First-principles data

Calculations on TaPt2Te6 in C2/m with r2SCAN+D3(BJ) yield a unit-cell edge length a of 20.48 Å, a b lattice parameter of 3.947 Å, a c-axis length of 5.969 Å, a density ρ of 9.199 g cm⁻³, a mean nearest-neighbour distance of 2.712 Å and a conventional-cell β of 90.17 deg.
Calculations on Pb3SSe2 in P-3m1 with MACE-MPA-0 (machine-learned potential) yield a G_H of 22.41 GPa, a Hill-averaged Young's modulus of 57.71 GPa, a c11 of 73.36 GPa, a c12 of 26.47 GPa, a c13 of 35.66 GPa and a c33 of 64.79 GPa.
Calculations on Mn3Co4Ni in Amm2 with MEAM (force field) yield a cell volume per atom of 11.4 Å³ per atom.
Calculations on Pb5C3Ge2 in P3m1 (at 1.5 GPa) with rev-vdW-DF2 yield a mean density of states in a window of roughly ±0.2 eV centred on E_F of 0.293 states/eV per atom.
Calculations on W2SSe2Te in P3m1 (P3m1 atomic arrangement with 5% mixed pairs) with r2SCAN+D3(BJ) yield a density ρ of 9.063 g cm⁻³, a mean nearest-neighbour distance of 2.526 Å, a unit-cell edge length a of 3.320 Å and a c-axis length of 26.31 Å.
With MACE-MPA-0 (machine-learned potential), we obtain for ZnPbS2 in P4mm a ΔE_f of -0.38 eV/atom.
With DFT-PBE, we obtain for rhombohedral BiAlO3 in R3c a calculated minimum direct band gap of 2.820 eV.
With PBE+U, we obtain for V2O5 in C2/m (using the Nb2O5 cell parameters) (remark: doubtful) an electron effective mass of 1.93 m₀.
With WC, we obtain for ScInN2 in P4/mmm a calculated energy gap of 0.28 eV.
With DFT-PBEsol, we obtain for TaNbO5 in Pm a d_min(Nb–first shell) of 1.871 Å and a maximum distance from Nb to its first-shell neighbors of 2.241 Å.
Calculations on Al3PAsSb in P3m1 with PBE+D3 yield a bulk elastic modulus of 65 GPa.
With PBE+D3(BJ), we obtain for In3GaSe3S in P3m1 a unit-cell edge length a of 3.919 Å, a c-axis length of 16.41 Å, a density ρ of 5.198 g cm⁻³, a mean nearest-neighbour distance of 2.582 Å, a d_min(In–first shell) of 2.544 Å and a maximum distance from In to its first-shell neighbors of 2.790 Å.
Calculations on Ge3SiO8 in C2/m (ε_[001] = -2.4%, uniaxial) with GLLB-SC yield a harmonic mean of the directional hole effective masses of 1.658 m₀.
Calculations on BaCaV2O7 in Immm with PBE+U yield a cell volume per atom of 12.8 Å³ per atom.
Calculations on InGa2P3 in Cmc21 (ε_[100] = +2%, uniaxial) with DFT-PBE yield an electron effective mass of 0.08 m₀.
With DFT-r2SCAN, we obtain for CdZnO2 in Cm ((001)-plane biaxial strain: -3%) a maximum distance from O to its first-shell neighbors of 2.218 Å and an ε_⊥ (normal to the (001) plane) of 3.703 %.
Calculations on CoNi3 in R-3m with DFT-PBEsol yield a cell volume per atom of 10.4 Å³ per atom.
With GFN1-xTB (tight binding), we obtain for SnSi3C2Ge2 in Cm a cell volume per atom of 16.9 Å³ per atom.
With DFT-PBEsol, we obtain for Fe2CoNi in Amm2 a mean density of states in a window of roughly ±0.4 eV centred on E_F of 0.977 states/eV per atom, a spin polarization near the Fermi level of -56.84 % and a largest atomic spin magnetic moment of 2.674 μB.
With DFT-PBEsol, we obtain for Al5In3P2N2Sb4 in Cm a ΔE_f of -0.14 eV/atom.
With PBE+D3(BJ), we obtain for W2MoVS8 in Pmm2 (under biaxial strain of +1.5% in the (010) plane, other dimensions fixed) a mean density of states in a window of roughly ±0.4 eV centred on E_F of 0.234 states/eV per atom, a strain-induced change in total energy of 6.340 meV/atom and an average in-plane stress (tensile positive) of 3.993 GPa.
Calculations on WMo2HfTe8 in Pm with rSCAN yield a mean density of states in a window of roughly ±0.4 eV centred on E_F of 0.384 states/eV per atom.
With BLYP, we obtain for a sheet of WMoTe4 an E_vac − E_F of 4.23 eV.
Calculations on Cs2Pb2Cl3Br3 in P-4m2 with PBE+D3(BJ) yield a harmonic mean of the directional hole effective masses of 0.165 m₀.